Calculated properties

Q: What does rev-vdW-DF2//r2SCAN+rVV10 give for the reaction Ru(EtCp)(dmpd) → C14H19Ru* + H* (by C-H scission; Ru(EtCp)(dmpd) = (2,4-dimethylpentadienyl)(ethylcyclopentadienyl)ruthenium) at a full inhibitor layer of bis(dimethylamino)dimethylsilane (bound by SiMe2(NMe2)2 → SiC6H17N2* + ½ H2; 1.9 per nm²), less one molecule per cell, on bare Ru(0001) (1.57 nm² cell) (remark: not checked against measurements; an unconfirmed saddle)?
A: The transition-state energy (relative to the separated reactants) is -0.52 eV, the activation barrier (from the adsorbed state) is 0.56 eV and the shift of the transition-state energy by the inhibitor (inhibited less uninhibited surface, each at its best site) is 0.64 eV.

Q: What does rev-vdW-DF2//r2SCAN+rVV10 give for the reaction O-H* + Ru(dmbd)(CO)3 → O-Ru(CO)3(dmbd·H)* (Ru(dmbd)(CO)3 = tricarbonyl(2,3-dimethylbutadiene)ruthenium) at a full inhibitor layer of butylphosphonic acid (bound by BuPO3H2 + OH* → PC4H10O3* + H2O; 3.4 per nm²), less one molecule per cell, on non-crystalline SiO2 with 4.1 surface OH groups per square nanometer (lateral cell area: 1.45 nm²) (remark: not checked against measurements; an unconfirmed saddle; one patch of a glass that a learned potential made; the slab has a lower form)?
A: The transition-state energy (relative to the separated reactants) is 1.28 eV and the activation barrier (from the adsorbed state) is 2.01 eV.

Q: What does rev-vdW-DF2//r2SCAN+rVV10 give for the reaction [CH3O3S]* + Ru(tmm)(CO)3 → [CH3O3S]Ru(tmm)(CO)2* + CO (Ru(tmm)(CO)3 = tricarbonyl(trimethylenemethane)ruthenium) at a full inhibitor layer of methanesulfonic acid (bound by MeSO3H + NH2* → CH3SO3* + NH3; 3.4 per nm²), less one molecule per cell, on amorphous Si3N4 with 4.3×10¹⁴ cm⁻² NH2 and 4.3×10¹⁴ cm⁻² NH (lateral cell area: 1.16 nm²) (remark: not checked against measurements; an unconfirmed saddle; its edge-sharing tetrahedra may be unusually reactive; one patch of a glass that a learned potential made; the slab has a lower form)?
A: The transition-state energy (relative to the separated reactants) is 1.32 eV and the activation barrier (from the adsorbed state) is 1.90 eV.

Task: estimate the rev-vdW-DF2//r2SCAN+rVV10 result for the reaction O-H* + MoO2Cl2 → O-MoO2Cl* + HCl at a full inhibitor layer of benzenethiol (bound by PhSH + OH* → C6H5S* + H2O; 2.7 per nm²), less one molecule per cell, on non-crystalline Al2O3 with 7.2 surface OH groups per square nanometer (lateral cell area: 1.11 nm²) (remark: not checked against measurements; one patch of a glass that a learned potential made; the slab has a lower form).
Answer: transition-state energy (relative to the separated reactants) 0.15 eV, activation barrier (from the adsorbed state) 1.34 eV, reaction energy (from the separated reactants to the adsorbed products) -0.16 eV and reaction energy (from the separated reactants to the separated products) 0.02 eV

Task: estimate the RPBE//r2SCAN+rVV10 result for the reaction C2H3O2* + NH3 → AcOH + NH2* at a full inhibitor layer of acetic acid (bound by AcOH → C2H3O2* + ½ H2; 6.7 per nm²) on clean Cu(111) (lateral cell area: 1.48 nm²) (remark: r2SCAN+rVV10 missed its lab check on layers' densities and losses; other bonds change too).
Answer: transition-state energy (relative to the separated reactants) 1.25 eV, reaction energy (from the separated reactants to the adsorbed products) 1.24 eV, reaction energy (from the separated reactants to the separated products) 0.12 eV and desorption energy of the gaseous product -1.12 eV

Task: estimate the rev-vdW-DF2 on r2SCAN+rVV10 geometries result for the reaction Si-N + HF → Si-F + H-N of one molecule with one Si-N bond in hydrogenated amorphous silicon carbonitride (SiCN:H) with 39% H (modelled as Si36N22C28H54) (at one 1.73 Å bond picked as typical, with the attacked Si bonded to 1 H and 3 N, and the leaving N to 3 Si at angles of 100° and 131° to the bond) (remark: barely checked against measurements; the glass is a bond-switching model; probably about 0.2 eV too low, to judge by coupled cluster on molecules; the attacked bond doesn't fully break; a higher saddle may lie on the way).
Answer: transition-state energy (relative to the free gas and the empty glass) 0.91 eV and activation barrier (from the molecule's lowest state beside the bond) 1.46 eV

Q: What does r2SCAN+rVV10 give for the reaction Si-O + H2 → Si-H + H-O of one molecule with one Si-O bond in amorphous SiOCN with 11% H (modelled as Si40O40N18C10H14) (at one 1.63 Å bond picked as typical, with the attacked Si bonded to 2 O, 1 N and 1 C, and the leaving O to 2 Si at an angle of 126° to the bond) (remark: barely checked against measurements; the glass is a bond-switching model; probably about 0.2 eV too low, to judge by coupled cluster on molecules; the attacked bond doesn't fully break)?
A: The transition-state energy (relative to the free gas and the empty glass) is 2.77 eV and the activation barrier (from the molecule's lowest state beside the bond) is 2.89 eV.

Q: What does rev-vdW-DF2//r2SCAN+rVV10 give for the reaction Ru(EtCp)2 → C14H17Ru* + H* (by C-H scission, on the surface's metal atoms; Ru(EtCp)2 = bis(ethylcyclopentadienyl)ruthenium) at a full inhibitor layer of aniline (bound by aniline → C6H6N* + ½ H2; 4.5 per nm²) on clean TiN(100) surface (lateral cell area: 1.78 nm²) (remark: not checked against measurements; from a constrained structure, not a true saddle)?
A: The transition-state energy (relative to the separated reactants) is 2.61 eV, the activation barrier (from the adsorbed state) is 3.11 eV and the shift of the transition-state energy by the inhibitor (inhibited less uninhibited surface, each at its best site) is 2.13 eV.

Q: What does ωB97M-V//r2SCAN+rVV10 give for the reaction [C2H5O]* + HfCl4 → Cl* + [C2H5O]HfCl3 at a full inhibitor layer of ethanol (bound by EtOH + OH* → C2H5O* + H2O; 5.9 per nm²) on non-crystalline HfO2 with 6.7 surface OH groups per square nanometer (lateral cell area: 1.19 nm²) (remark: not checked against measurements; from a constrained structure, not a true saddle; one patch of a glass that a learned potential made; the top may be a constrained point on the way into the layer)?
A: The transition-state energy (relative to the separated reactants) is -0.22 eV.

Task: estimate the optB88-vdW//r2SCAN+rVV10 result for the reaction [C4H9S]* + AlEt3 → Et* + [C4H9S]AlEt2 (AlEt3 = triethylaluminium) at a full inhibitor layer of butanethiol (bound by BuSH → C4H9S* + ½ H2; 5.9 per nm²), less one molecule per cell, on clean Mo(110) (lateral cell area: 1.54 nm²) (remark: not checked against measurements; a higher saddle may lie on the way; from a constrained structure, not a true saddle; the top may be a constrained point on the way into the layer).
Answer: transition-state energy (relative to the separated reactants) 1.62 eV

Task: estimate the ωB97M-V//r2SCAN+rVV10 result for the reaction O-H* + Ru(tmm)(CO)3 → O-Ru(CO)3(tmm·H)* (Ru(tmm)(CO)3 = tricarbonyl(trimethylenemethane)ruthenium) at a full inhibitor layer of (dimethylamino)trimethylsilane (bound by SiMe3(NMe2) + H* → SiC3H9* + C2H7N; 3.0 per nm²), less one molecule per cell, on hydroxylated m-ZrO2(-111), bridging OH coverage 4.5 nm⁻² (lateral cell area: 1.33 nm²) (remark: not checked against measurements).
Answer: transition-state energy (relative to the separated reactants) 0.61 eV, activation barrier (from the adsorbed state) 1.47 eV, shift of the transition-state energy by the inhibitor (inhibited less uninhibited surface, each at its best site) 0.17 eV and reaction energy (from the separated reactants to the adsorbed products) -0.05 eV

Task: estimate the r2SCAN+rVV10 result for the reaction [C7H5O]* + HfCp(NMe2)3 → NMe2* + [C7H5O]Hf(C5H5)(NMe2)2* (HfCp(NMe2)3 = (cyclopentadienyl)tris(dimethylamido)hafnium) at a full inhibitor layer of benzaldehyde (bound by benzaldehyde → C7H5O* + ½ H2; 2.0 per nm²) on bare W(110) (1.48 nm² cell) (remark: not checked against measurements).
Answer: transition-state energy (relative to the separated reactants) 0.72 eV, activation barrier (from the adsorbed state) 1.71 eV and reaction energy (from the separated reactants to the adsorbed products) -1.10 eV

Q: What does PBE0-D3(BJ) on r2SCAN+rVV10 geometries give for the reaction Si-N + H2O → Si-OH + H-N of one molecule with one Si-N bond in SiBCN (amorphous, 8 at% H, model formula Si28B24N54C8H10) (one bond selected for low E_TS, r = 1.84 Å, CN(attacked Si) = 4 N, CN(leaving N) = 3 Si, θ(Si–N–Si) = 108° and 129° relative to the bond) (remark: barely checked against measurements; the glass is a bond-switching model; this glass's gap and easiest reactions may be those of defects; probably about 0.2 eV too low, to judge by coupled cluster on molecules)?
A: The transition-state energy (relative to the free gas and the empty glass) is -0.25 eV and the activation barrier (from the molecule's lowest state beside the bond) is 0.58 eV.

Q: What does optB88-vdW//r2SCAN+rVV10 give for the reaction C2H3O2* + H2O → AcOH + OH* at a full inhibitor layer of acetic acid (bound by AcOH + OH* → C2H3O2* + H2O; 4.1 per nm²) on non-crystalline TiO2 with 4.1 surface OH groups per square nanometer (lateral cell area: 1.46 nm²) (remark: r2SCAN+rVV10 missed its lab check on layers' densities and losses; one patch of a glass that a learned potential made)?
A: The transition-state energy (relative to the separated reactants) is -0.68 eV, the reaction energy (from the separated reactants to the adsorbed products) is -0.74 eV, the reaction energy (from the separated reactants to the separated products) is 0.56 eV and the desorption energy of the gaseous product is 1.30 eV.

Task: estimate the r2SCAN+rVV10 result for the reaction Si-N + NH3 → Si-NH2 + H-N of one molecule with one Si-N bond in amorphous Hf2Si2O5N2 (at one 1.72 Å bond picked as typical, with the attacked Si bonded to 2 O and 2 N, and the leaving N to 3 Si at angles of 109° and 128° to the bond) (remark: barely checked against measurements; a learned potential made the glass; other bonds change too; probably about 0.2 eV too low, to judge by coupled cluster on molecules; the search is unsure in glasses with a metal; the attacked bond doesn't fully break).
Answer: transition-state energy (relative to the free gas and the empty glass) 2.10 eV and activation barrier (from the molecule's lowest state beside the bond) 1.84 eV

Task: estimate the HSE06-D3(BJ)//r2SCAN+rVV10 result for the reaction [C4H9O3P]H* + HfCl4 → [C4H9O3P]HfCl3* + HCl at a full inhibitor layer of butylphosphonic acid (bound by BuPO3H2 + OH* → PC4H10O3* + H2O; 3.4 per nm²), less one molecule per cell, on amorphous MoO3 with an OH density of 4.1 nm⁻², as a model of native Mo oxide (lateral cell area: 1.46 nm²) (remark: not checked against measurements; a structure isn't fully relaxed; from a constrained structure, not a true saddle; one patch of a glass that a learned potential made; the reference layer relaxed to a lower form).
Answer: transition-state energy (relative to the separated reactants) -0.84 eV and activation barrier (from the adsorbed state) 0.35 eV